At the PBE level, MoW2Si6 (space group C2/m) (-4.5% biaxial strain parallel to (001)) shows a d_max from Mo to its first coordination shell of 2.603 Å and a strain along the (001) plane normal of 2.488 %.

According to PBE, zinc-blende InSb (space group F-43m) (-1% biaxial strain in the (111) plane) has a cell length a of 6.605 Å, a crystal density of 5.455 g/cm3, a mean distance to the closest neighbouring atom of 2.857 Å, a shortest Sb–neighbor distance in the first coordination shell of 2.857 Å, a d_max from Sb to its first coordination shell of 2.870 Å and a strain along the (111) plane normal of 0.578 %. In experiments on unstrained InSb (cubic, F-43m), the density is 5.78 g/cm³. In experiments on unstrained InSb (zincblende, F-43m), a = 6.479 Å.

At the LDA level, Li4WO4 (space group I4/mmm) shows an effective mass of electrons of 1.42 mₑ.

At the PBE+D3(BJ) level, Ge2CO6 (space group C2) (-0.8% biaxial strain parallel to (001)) shows a calculated energy band gap of 3.79 eV.

At the PBE+D3(BJ) level, VMoS2Te2 (space group P-6m2) (on the lattice of WMoS2Te2) shows a total magnetic moment per atom of 0.10 μB/atom.

According to PBE, Nb2YLaO8 (space group C2) (uniaxially strained by -1.5% along [010], zero transverse strain) has a strain energy of 1.689 meV per atom and a uniaxial stress (+ tensile, − compressive) of -2.698 GPa.

According to PBE, TiZr2N3 (space group C2/m) ([010] axis strained uniaxially by -0.8%) has a d_max from N to its first coordination shell of 2.303 Å and a ⟨ε_⊥⟩ of 0.210 %.

At the PBE level, rock-salt MgSe (space group Fm-3m) (+1.5% uniaxial strain along [110], other dimensions held) shows a mean distance to the closest neighbouring atom of 2.754 Å, a shortest Se–neighbor distance in the first coordination shell of 2.754 Å and a d_max from Se to its first coordination shell of 2.775 Å.

According to HSE06, SiC (space group P63/mmc) (at 4 gigapascals) has a calculated energy band gap of 0.65 eV. In the lab, SiC (6H, P63mc) at ambient pressure shows a band gap of 3.02 eV.

According to SevenNet-l3i5 (machine-learned potential), Ge2Sb2Te5 (space group Cm) (-1% biaxial strain parallel to (001)) has a strain energy of 1.414 meV per atom and an average in-plane normal stress (+ tensile, − compressive) of -0.711 GPa.

According to r2SCAN, ordered Mo0.5W0.5Co2 (space group P-6m2) (remark: doubtful: the average over energy may be far from the value at the Fermi level itself, and can even change the other way) has a D(E) averaged from about 0.4 eV below to about 0.4 eV above E_F of 1.414 states/eV per atom.

According to GFN1-xTB (tight binding), InB5N6 (space group Amm2) (remark: doubtful: it relaxed to a cell whose proportions differ from the given one's by over 8%) has an average volume per atom of 13.9 Å³/atom.

According to LAK, Cd4Pt (space group P4/nbm) (remark: doubtful) has a D(E) averaged from about 0.2 eV below to about 0.2 eV above E_F of 0.241 states/eV per atom.

At the PBE level, AlCu4Si (space group P-6m2) shows an average volume per atom of 12.8 Å³/atom.

At the PBEsol level, WHfSe5 (space group I4mm) shows an average volume per atom of 39.4 Å³/atom.

At the PBEsol level, NiTi3Si4 (space group Pm) (+2.25% biaxial strain in (001), no Poisson relaxation) shows a D(E) averaged from about 0.2 eV below to about 0.2 eV above E_F of 0.509 states/eV per atom, a strain energy of 14.88 meV per atom and an average in-plane normal stress (+ tensile, − compressive) of 7.205 GPa.

At the GFN1-xTB (tight binding) level, SnSi5 (space group I-4m2) (on the lattice of GeSi5) shows a lowest optical phonon frequency at Γ (imaginary shown as negative) of 52.41 cm-1.

At the TPSS level, Ti2Nb2CN3 (space group Cmmm) ([001] axis strained uniaxially by -2.25%) shows a D(E) averaged from about 0.2 eV below to about 0.2 eV above E_F of 0.407 states/eV per atom, a strain energy of 6.216 meV per atom and a uniaxial stress (+ tensile, − compressive) of -8.004 GPa.

At the PBE0@PBE level, CdZnSeTe (space group Pmm2) shows a calculated minimum direct energy gap of 2.134 eV.

According to PBE, Pt5Ni3Ge2Si6 (space group Pm) has an average volume per atom of 14.7 Å³/atom.

According to MACE-MPA-0 (machine-learned potential), Mo2CeCSi2 (space group P4/mmm) (+0.5% biaxial strain parallel to (110)) has a strain energy of 0.728 meV per atom and an average in-plane normal stress (+ tensile, − compressive) of 1.442 GPa.

According to PET-OMAD-S (machine-learned potential), BiCs3SbBr9 (space group P3m1) (remark: without LO-TO splitting) has a highest-frequency Γ mode without LO–TO splitting of 197 cm-1.

At the PBE level, cubic SnK2Cl6 (+2.25% biaxial strain in (001), no Poisson relaxation) shows a strain energy of 1.578 meV per atom and an average in-plane normal stress (+ tensile, − compressive) of 0.497 GPa.

According to rev-vdW-DF2, VWS2Se2 (space group P3m1) has a D(E) averaged from about 0.2 eV below to about 0.2 eV above E_F of 0.333 states/eV per atom, a spin polarization P close to the Fermi level of -32.74 % and a largest local spin magnetic moment μ_spin of 0.697 Bohr magnetons.

At the PBEsol level, HoAs (space group Fm-3m) (+1.5% biaxial strain in the (110) plane) (remark: not the ground state; doubtful: the cells may be in different spin or electronic states, so their differences needn't come from the stated change) shows a total magnetic moment per atom of 1.92 μB/atom.

According to r2SCAN, CuRhAl (space group Pmmm) (on the lattice of RuRhAl) has a D(E) averaged from about 0.2 eV below to about 0.2 eV above E_F of 0.440 states/eV per atom and a Fermi velocity averaged over the Fermi surface of 6.401 10⁵ m/s.

At the PET-OMAD-S (machine-learned potential) level, Zr4CP4 (space group I4/mmm) shows a formation energy per atom of -0.57 eV atom⁻¹.

According to MACE-MPA-0 (machine-learned potential), GaB2N2P (space group P3m1) (at 16 gigapascals) has an average volume per atom of 9.0 Å³/atom.

At the PBE+D3(BJ) level, a sheet of ZnAl2Te4 shows a D(E) averaged from about 0.2 eV below to about 0.2 eV above E_F of 0.208 states/eV per atom.

At the Stillinger-Weber (force field) level, ordered Hg0.5Zn0.5S (space group P3m1) shows a lowest optical phonon frequency at Γ (imaginary shown as negative) of 42.71 cm-1.

At the PET-OMAD-S (machine-learned potential) level, ordered Ga0.75Al0.25As (space group Pmm2) shows an average volume per atom of 22.8 Å³/atom.

At the PBEsol level, Sn3GeO8 (space group Cm) shows an average nearest-neighbor distance at the 6-coordinate Sn site of 2.059 Å.